DFT results

[LAK on r²SCAN geometries] low-density a-InGaZnO4 (ρ = 5.24 g/cm³), Zn atom (bonded to 4 O; to 5 O without the defect; 3.73 Å from the defect) at an O vacancy holding two H (charge +2; as one H on metal and a hydroxyl; the missing O was bonded to 2 In and 1 Ga; nearest metals Ga at 1.8 Å, In at 2.3 Å, In at 2.4 Å, Ga at 3.2 Å and In at 3.4 Å) (remark: such values missed their lab check; a learned potential made the glass): ⁶⁷Zn quadrupolar coupling constant C_Q = 17.0 MHz